First-principles data

C (Fd-3m), complex of substitutional germanium and substitutional magnesium, in its lowest form at each charge / HSE / relaxation volume (charge -1, Fermi level at the valence band top) 18.9 Å³ / relaxation volume (charge -1, Fermi level at the conduction band bottom) 18.1 Å³ / slope of the formation energy with tensile biaxial strain in the (001) plane (charge -1, Fermi level at the valence band top, minimum over orientations) -1020 meV/% / slope of the formation energy with tensile biaxial strain in the (001) plane (charge -1, Fermi level at the valence band top, maximum over orientations) -895 meV/% / slope of the formation energy with tensile strain under uniaxial stress along [110] (charge -1, Fermi level at the valence band top, minimum over orientations) -569 meV/% / slope of the formation energy with tensile strain under uniaxial stress along [110] (charge -1, Fermi level at the valence band top, maximum over orientations) -317 meV/%
wurtzite GaN (P63mc), Mn on Ga's site next to interstitial H, in its lowest form at each charge / DD-r2SCAN (remark: the pair may not be bound; not checked against measurements) / relaxation volume (charge +2, Fermi level at the valence band top) 7.5 Å³ / relaxation volume (charge +2, Fermi level at the conduction band bottom) 19.6 Å³ / slope of the formation energy with tensile biaxial strain in the (001) plane (charge +2, Fermi level at the valence band top) -133 meV/% / slope of the formation energy with tensile strain under uniaxial stress along [100] (charge +2, Fermi level at the valence band top) -45 meV/%
Ta4N3 (I4/mmm), carbon interstitial, most stable site, C next to 6 Ta / r²SCAN (remark: rough, from a coarse k-mesh) / relaxation volume 3.7 Å³
HfZrO4 (Pc), F on O's site next to Sr on Hf's site, an ordered alloy, in its lowest form at each charge / DD-r2SCAN (remark: not checked against measurements) / relaxation volume (charge -1, Fermi level at the valence band top) 13.2 Å³ / relaxation volume (charge -1, Fermi level at the conduction band bottom) 11.1 Å³ / slope of the formation energy with tensile biaxial strain in the (001) plane (charge -1, Fermi level at the valence band top) -232 meV/% / slope of the formation energy with tensile strain under uniaxial stress along [100] (charge -1, Fermi level at the valence band top) -54 meV/%
zinc-blende InP, complex of a substitutional silicon impurity at the indium site and a missing indium atom, in its lowest form at each charge / DD-r2SCAN / relaxation volume (charge -2, Fermi level at the valence band top) -36.3 Å³ / relaxation volume (charge -2, Fermi level at the conduction band bottom) -64.4 Å³ / slope of the formation energy with tensile biaxial strain in the (001) plane (charge -2, Fermi level at the valence band top, minimum over orientations) 118 meV/% / slope of the formation energy with tensile biaxial strain in the (001) plane (charge -2, Fermi level at the valence band top, maximum over orientations) 161 meV/% / slope of the formation energy with tensile strain under uniaxial stress along [110] (charge -2, Fermi level at the valence band top, minimum over orientations) 45 meV/% / slope of the formation energy with tensile strain under uniaxial stress along [110] (charge -2, Fermi level at the valence band top, maximum over orientations) 80 meV/%
Cu2O (Pn-3m), complex of a substitutional chlorine impurity at the oxygen site and a missing oxygen atom, in its lowest form at each charge / r²SCAN (remark: not checked against measurements) / relaxation volume (charge +1, Fermi level at the valence band top) -1.3 Å³ / relaxation volume (charge +1, Fermi level at the conduction band bottom) 1.6 Å³ / slope of the formation energy with tensile biaxial strain in the (001) plane (charge +1, Fermi level at the valence band top, minimum over orientations) 1 meV/% / slope of the formation energy with tensile biaxial strain in the (001) plane (charge +1, Fermi level at the valence band top, maximum over orientations) 3 meV/% / slope of the formation energy with tensile strain under uniaxial stress along [110] (charge +1, Fermi level at the valence band top, minimum over orientations) -7 meV/% / slope of the formation energy with tensile strain under uniaxial stress along [110] (charge +1, Fermi level at the valence band top, maximum over orientations) 4 meV/%
alpha-CaF2, titanium interstitial, in the lowest form on its migration path / r²SCAN (remark: an unsure charge correction; not checked against measurements) / relaxation volume (charge +2, Fermi level at the valence band top) 16.6 Å³ / relaxation volume (charge +2, Fermi level at the conduction band bottom) 38.1 Å³
IrO2 (P42/mnm), interstitial carbon (C(i)) diffusion, at rest C takes a site of O and pushes that atom out, at the highest saddle for diffusion in three dimensions, C next to 3 O / r²SCAN (remark: rough, from a coarse k-mesh) / relaxation volume 10.6 Å³
Au (Fm-3m), S on Au's site at the intrinsic stacking fault on (111) / r2SCAN (VASP) / relaxation volume (far from the fault) 3.1 Å³
hafnon (HfSiO4), complex of a substitutional phosphorus impurity at the silicon site and a substitutional yttrium impurity at the hafnium site, in its lowest form at each charge / HSEsol (remark: not checked against measurements) / relaxation volume (charge 0) 6.3 Å³ / slope of the formation energy with tensile biaxial strain in the (001) plane (charge 0) -182 meV/% / slope of the formation energy with tensile strain under uniaxial stress along [100] (charge 0) -86 meV/%
rhombohedral LaAlO3, complex of a substitutional fluorine impurity at the oxygen site and a missing oxygen atom, in the lowest form on its migration path / r²SCAN (remark: rough, as the host's stress is far from linear; the pair may not be bound; a rival form or path lies close; not checked against measurements) / relaxation volume (charge +3, Fermi level at the valence band top) 1.7 Å³ / relaxation volume (charge +3, Fermi level at the conduction band bottom) -1.2 Å³
B1 MgO, complex of a substitutional gallium impurity at the magnesium site and a substitutional lithium impurity at the magnesium site, in its lowest form at each charge / HSEsol (remark: the pair may not be bound; not checked against measurements) / relaxation volume (charge -2, Fermi level at the valence band top) 15.8 Å³ / relaxation volume (charge -2, Fermi level at the conduction band bottom) -4.5 Å³ / slope of the formation energy with tensile biaxial strain in the (001) plane (charge -2, Fermi level at the valence band top, minimum over orientations) -238 meV/% / slope of the formation energy with tensile biaxial strain in the (001) plane (charge -2, Fermi level at the valence band top, maximum over orientations) -236 meV/% / slope of the formation energy with tensile strain under uniaxial stress along [110] (charge -2, Fermi level at the valence band top, minimum over orientations) -118 meV/% / slope of the formation energy with tensile strain under uniaxial stress along [110] (charge -2, Fermi level at the valence band top, maximum over orientations) -102 meV/%
polar orthorhombic HfO2 (Pca21), complex of a substitutional carbon impurity at the oxygen site and a substitutional strontium impurity at the hafnium site, in its lowest form at each charge / HSE (remark: not checked against measurements) / relaxation volume (charge -1, Fermi level at the valence band top) 16.8 Å³ / relaxation volume (charge -1, Fermi level at the conduction band bottom) 15.4 Å³
zinc-blende GaAs (F-43m), substitutional niobium impurity at the gallium site, in its lowest form at each charge / r²SCAN / relaxation volume (charge 0) 8.5 Å³ / slope of the formation energy with tensile biaxial strain in the (001) plane (charge 0) -44 meV/% / slope of the formation energy with tensile strain under uniaxial stress along [110] (charge 0) -22 meV/%
wurtzite AlN (P63mc), Zr on Al's site next to Zr on Al's site, in its lowest form at each charge / r²SCAN (remark: not checked against measurements) / relaxation volume (charge +1, Fermi level at the valence band top) 18.8 Å³ / relaxation volume (charge +1, Fermi level at the conduction band bottom) 25.5 Å³ / slope of the formation energy with tensile biaxial strain in the (001) plane (charge +1, Fermi level at the valence band top) -317 meV/% / slope of the formation energy with tensile strain under uniaxial stress along [100] (charge +1, Fermi level at the valence band top, minimum over orientations) -127 meV/% / slope of the formation energy with tensile strain under uniaxial stress along [100] (charge +1, Fermi level at the valence band top, maximum over orientations) -86 meV/%
HfN (Fm-3m), Cl at a vacancy trap on the Hf sublattice, Cl next to 6 N and 4 Hf / r²SCAN (remark: rough, from a coarse k-mesh) / relaxation volume 8.5 Å³
tetragonal rutile SnO2, complex of a substitutional antimony impurity at the tin site and a missing oxygen atom, in its lowest form at each charge / r²SCAN (remark: the pair may not be bound; not checked against measurements) / relaxation volume (charge +3, Fermi level at the valence band top) 0.6 Å³ / relaxation volume (charge +3, Fermi level at the conduction band bottom) 26.4 Å³ / slope of the formation energy with tensile biaxial strain in the (001) plane (charge +3, Fermi level at the valence band top) 33 meV/% / slope of the formation energy with tensile strain under uniaxial stress along [100] (charge +3, Fermi level at the valence band top) 7 meV/%
B4 ZnO, complex of a substitutional aluminum impurity at the zinc site and a substitutional sodium impurity at the zinc site, in its lowest form at each charge / DD-r2SCAN (remark: not checked against measurements) / relaxation volume (charge 0) 1.1 Å³ / slope of the formation energy with tensile biaxial strain in the (001) plane (charge 0) -34 meV/% / slope of the formation energy with tensile strain under uniaxial stress along [100] (charge 0, minimum over orientations) -20 meV/% / slope of the formation energy with tensile strain under uniaxial stress along [100] (charge 0, maximum over orientations) -3 meV/%
Ni3Al (Pm-3m), interstitial sulfur (S(i)) diffusion, at the highest saddle for diffusion in three dimensions, S next to 5 Ni and 2 Al, host Ni displaced off the lattice sites / r²SCAN (remark: run without spin, though r2SCAN would give the crystal moments; rough, from a coarse k-mesh) / relaxation volume 21.1 Å³
cubic BAs (F-43m), complex of an arsenic-on-boron antisite defect and a substitutional silicon impurity at the boron site, in its lowest form at each charge / r²SCAN (remark: not checked against measurements) / relaxation volume (charge 0) 30.8 Å³ / slope of the formation energy with tensile biaxial strain in the (001) plane (charge 0, minimum over orientations) -457 meV/% / slope of the formation energy with tensile biaxial strain in the (001) plane (charge 0, maximum over orientations) -332 meV/% / slope of the formation energy with tensile strain under uniaxial stress along [110] (charge 0, minimum over orientations) -237 meV/% / slope of the formation energy with tensile strain under uniaxial stress along [110] (charge 0, maximum over orientations) -116 meV/%
Mo2C (Pbcn), interstitial oxygen (O(i)) diffusion, at the highest saddle for diffusion in three dimensions, O next to 4 Mo and 3 C / r²SCAN (remark: rough, from a coarse k-mesh) / relaxation volume 9.1 Å³
baddeleyite (ZrO2), complex of a substitutional fluorine impurity at the oxygen site and a substitutional titanium impurity at the zirconium site, in its lowest form at each charge / r²SCAN (remark: not checked against measurements) / relaxation volume (charge 0) -3.7 Å³
β-Si3N4 (P63/m), complex of a silicon-on-nitrogen antisite defect and a silicon-on-nitrogen antisite defect, in its lowest form at each charge / DD-r2SCAN (remark: the pair may not be bound; not checked against measurements) / relaxation volume (charge +2, Fermi level at the valence band top) 32.0 Å³ / relaxation volume (charge +2, Fermi level at the conduction band bottom) 36.5 Å³ / slope of the formation energy with tensile biaxial strain in the (001) plane (charge +2, Fermi level at the valence band top) -1393 meV/% / slope of the formation energy with tensile strain under uniaxial stress along [100] (charge +2, Fermi level at the valence band top) -401 meV/%
α-Al2O3, complex of a substitutional lanthanum impurity at the aluminum site and a substitutional zirconium impurity at the aluminum site, in its lowest form at each charge / DD-r2SCAN (remark: not checked against measurements) / relaxation volume (charge 0) 30.7 Å³